Calculated properties

[r²SCAN+D4] Ga2PAs (P3m1, #156): lowest optical phonon at the zone centre (negative if imaginary) = 97.01 cm⁻¹
[PBE] OsGe (P213, #198), biaxial ε∥ = +1.6%, (111) plane: volume = 16 Å³ per atom
[HSE06] MgSnO2 (Imma, #74), biaxially strained by +3% in the (001) plane, cell otherwise fixed: theoretical band gap = 2.5 eV
[optB86b-vdW] SbPbPO6 (P312, #149): theoretical smallest direct gap = 2.850 eV
[SevenNet-l3i5 (machine-learned potential)] AlCo2 (P-3m1, #164): bulk modulus = 224 GPa
[PET-OMAD-S (machine-learned potential)] Ir2Si (P63/mmc, #194), at 20 GPa: volume = 13 Å³ per atom
[PBEsol] HgZnSnS4 (I-4): formation energy = -0.4 eV per atom
[PET-OMat-S (machine-learned potential)] RuW3N4 (P3m1, #156): volume = 12 Å³ per atom
[PBE] Ti2MoFe (P2/m): volume = 15 Å³ per atom
[PBEsol+D3(BJ)] Al3P2As (P3m1): bulk modulus = 86 GPa
[PBEsol] ZnMgO2 (Pmc21, #26), +0.8% uniaxial strain parallel to [100]: energy relative to the unstrained cell = 0.263 meV/atom, uniaxial stress, positive in tension = 0.953 GPa
[PBE] Al7Cu3Co4 (P3m1, #156), +1.6% uniaxial strain parallel to [11-20]: density of states within about 0.4 eV of the Fermi level = 0.635 states/eV per atom, spin polarisation near the Fermi level = -31.48 %, largest spin moment on one atom = 1.182 μB, energy relative to the unstrained cell = 1.356 meV/atom, uniaxial stress, positive in tension = 2.009 GPa
[PBE] ReNbS4 (P-6m2, #187), at 2 GPa: density of states within about 0.2 eV of the Fermi level = 0.722 states/eV per atom
[PET-OMAD-S (machine-learned potential)] WCu (P4/mmm), -2% biaxial strain in the (001) plane: volume = 13 Å³ per atom
[PET-OMat-S (machine-learned potential)] Al2Ga3In3Sb8 (P3m1, #156): volume = 33 Å³ per atom
[HSE06] MoNbO5 (Amm2, #38): magnetic moment = 0.1 μB per atom